Computed values

Q: What does HSE06 hybrid DFT give for orthorhombic RbPaVO4 (space group Imma)?
A: The calculated band gap is 2.6 eV.

Q: What does r2SCAN meta-GGA give for orthorhombic Sc3Ni4Ge2Si2 (space group Immm)?
A: The germanium 4p occupation number per atom is 3.2, the occupied Ge 4p band centre relative to EF is -2.95 eV, the silicon 3p occupation number per atom is 3.2 and the occupied Si 3p band centre relative to EF is -3.73 eV.

Task: estimate the r2SCAN+rVV10 result for triclinic Na2AgCuBr6 (space group P1).
Answer: formation enthalpy -0.9 eV per atom

Q: What does r2SCAN+rVV10 give for BaAl2Se4 (space group I4/m)?
A: The conduction-band effective mass is 0.49 m_e.

Task: estimate the r2SCAN meta-GGA result for rhombohedral K2TlYF6 (space group R3).
Answer: potassium 3p occupation number per atom 6.0, potassium 3p band centre (filled states only, valence band top at zero) -10.84 eV, thallium 6s occupation number per atom 1.9, thallium 6s band centre (filled states only, valence band top at zero) -1.83 eV, thallium 6p occupation number per atom 0.4 and thallium 6p band centre (filled states only, valence band top at zero) -2.62 eV

Q: What does r2SCAN meta-GGA give for rhombohedral Sr3N2 (space group R-3)?
A: The formation enthalpy is -0.6 eV per atom.
Experiment gives Sr3N2 (phase not stated) a formation enthalpy of -93.4 kcal/mol (298 K).

Q: What does r2SCAN+rVV10 give for NaPuSn2Cl8 (space group P-1)?
A: The ΔE to next VB (same spin) is 0.09 eV and the separation of the valence-band edges of the two spin channels is 0.95 eV.

Task: estimate the r2SCAN+rVV10 result for hexagonal La4P3Te (space group P63/mmc).
Answer: imaginary dielectric function ε2 (interband only) at 3 eV 7.4 and imaginary dielectric function ε2 (interband only) at 5 eV 7.3